HSEsol gives PbSn2ZnS4 in Cm (-1.5% biaxial strain in the (100) plane) a calculated band gap of 1.15 eV.
DD-RSH-CAM predicts that trigonal Al5BN6 in P31m (uniaxial strain ε = +1% along [0001]) has a calculated band gap of 6.72 eV.
DFT-PBEsol gives tetragonal Nb5Ru3 in P4/mmm a calculated band gap of 0.00 eV.
AM05 gives Sc2GeTe in P63/mmc a calculated band gap of 0.00 eV.
Experiment gives unstrained HfSe2 (CdI2 type, P-3m1) a band gap of 1.13 eV (indirect, optical absorption). r2SCAN+D3(BJ)+SOC predicts that 1T-hafnium diselenide (biaxially strained by -2.4% in the (0001) plane) has a calculated band gap of 0.25 eV.
DFT-PBEsol gives RbKSeS in P3m1 (on the lattice of CsKSeS) a calculated band gap of 0.94 eV.
In the lab, BiTaO4 (phase not stated) shows a band gap of 2.6 eV. r2SCAN-L predicts that monoclinic bismuth tantalate in Cm has a calculated band gap of 2.95 eV.
HISS gives rhombohedral AgIrS2 in R3m (same cell size and shape as KIrS2) a calculated band gap of 1.72 eV.
TASK predicts that KSr2SbO in P4/mmm has a calculated band gap of 1.72 eV.
HSE06+D3(BJ) predicts that monoclinic ordered LaTe0.25Se0.75At in Cm has a calculated band gap of 2.71 eV.
DFT-HSE06 predicts that trigonal CTaZr in P31m (same cell size and shape as TaNbC) has a calculated band gap of 0.00 eV.
GW (G0W0 from r2SCAN) gives tetragonal ordered Hf0.25Zr0.5Ti0.25O2 in I-42m a calculated band gap of 5.57 eV.
LC-ωPBE+SOC predicts that rhombohedral Al5As3In2Sb4 in R3m (at a pressure of 2 GPa) has a calculated band gap of 5.39 eV.
DFT-PBEsol gives tetragonal NiPd2Ti in P4/mmm a calculated band gap of 0.00 eV.
DFT-HSE06 gives HgMoN2 in P63mc a calculated band gap of 0.00 eV.
DFT-HSE06 gives monoclinic Co2Cu6NiPt3 in C2/m a calculated band gap of 0.00 eV.